First-principles data

O2 on Al(111), bare
functional: PET-MAD (a learned potential)
O2 dissociation barrier: 0.00 eV
reaction energy for dissociative O2 adsorption: -10.9 eV

O/Fe/Cu/Fe(110) at +7% strain
functional: r2SCAN (VASP)
O adatom adsorption energy (1/4 ML): -4.00 eV
energy of adsorption of additional oxygen from 1/4 up to 1/2 monolayer coverage: -3.05 eV
incremental adsorption energy of O from 1/2 to 1 ML coverage: -1.63 eV
perpendicular O vibrational frequency at 1/4 ML: 424 1/cm

oxygen adsorbed on a single atomic layer of platinum on ruthenium (0001) after a dose of 30 langmuir of O2 at 200 kelvin
functional: the mean of r2SCAN and BEEF-vdW
adsorption energy of the last-adsorbed oxygen atoms: -0.368 eV
average O adsorption energy: -0.309 eV

Ir Σ3(111) with P_i at GB site 1
functional: PET-MAD (a learned potential)
grain boundary segregation energy per defect: -0.509 eV
γGB: -1.21 J m-2
excess volume Vex: 1.60 Å